Simulation summary

## SiH<sub>2</sub>OCH<sub>3</sub>(ads) → SiHOCH<sub>3</sub>(ads) + H(ads) on Si-terminated NbSi<sub>2</sub>(10-12)
RPBE//rev-vdW-DF2 results
remark: not checked against measurements; the surface itself rearranges
reaction energy with each species adsorbed separately: -0.29 eV

## Si(100)-(2×1) with coadsorbed OH and H (one pair per dimer, all OH along one edge of the dimer row), loss peak (mostly the O-H stretch of OH bonded to Si) in the infrared difference spectrum (after less before, reacting groups only, field normal to the surface, 20 cm-1 line width) of the step O-H* + MoO2Cl2 → O-MoO2Cl* + HCl, 1.2 nm² cell
r²SCAN+rVV10 results
remark: the product may have lower forms
harmonic frequency: 3789 cm-1

## bare Ru(0001), reaction HfCp2Cl2 → Hf(C5H5)2Cl* + Cl* (HfCp2Cl2 = dichlorobis(cyclopentadienyl)hafnium) at a full inhibitor layer of acetic acid (bound by AcOH → C2H3O2* + ½ H2; 7.6 per nm²), less one molecule per cell,, 1.57 nm² cell, gas at 10 Pa
transition-state theory on optB88-vdW//r²SCAN+rVV10 results
remark: not checked against measurements; an unconfirmed saddle; with estimated vibrations
Arrhenius activation energy at 250 °C, relative to the adsorbed state: 1.74 eV
log10 of the rate constant from the adsorbed state in s⁻¹ at 250 °C: -5.1
log10 of the forward turnover frequency in s⁻¹ at 250 °C, neglecting the reverse reaction: -13.6

## two-atom system of uncharged O and Tc in free space, lowest electronic state found, spin-unrestricted
scalar-relativistic r²SCAN results
net number of unpaired spins at a separation of 0.15 Å: 3
net number of unpaired spins at a separation of 0.2 Å: 1
net number of unpaired spins at a separation of 0.25 Å: 1
net number of unpaired spins at a separation of 0.3 Å: 1
net number of unpaired spins at a separation of 0.35 Å: 1
net number of unpaired spins at a separation of 0.4 Å: 1

## gas-phase dissociative electron attachment e⁻ + SiMe3(OPh) → SiMe2(OPh) + CH3⁻
B2GP-PLYP-D3(BJ)//ωB97X-D3(BJ) results
remark: not checked against measurements
thermodynamic threshold (T = 0 K): 3.95 eV

## iodine adsorbed on Cu(100) at a coverage of 0.25 monolayer
PBEsol results
remark: the added element's arrangement is assumed
work function φ: 4.3 eV

## amorphous phase of In-Ga-Zn-O with 5:1:3 cation stoichiometry, O atom (bonded to 3 In; 2.97 Å from the defect) at an O vacancy holding one H (charge +1; as H on metal; the missing O was bonded to 3 In and 1 Zn; nearest metals Zn at 1.8 Å, In at 2.2 Å, In at 2.3 Å, In at 2.5 Å and In at 3.6 Å)
r²SCAN results
remark: such values missed their lab check; a learned potential made the glass
oxygen-17 quadrupolar coupling C_Q: 4.18 MHz
asymmetry parameter η of the electric field gradient tensor: 0.73

## reaction AlH(Me-amd)* → Al(Me-amd)* + H* on Co(0001), Me-amd: N,N'-dimethylacetamidinate
rev-vdW-DF2 results
remark: this method puts whole depositions too far uphill
reaction energy with each species adsorbed separately: -0.12 eV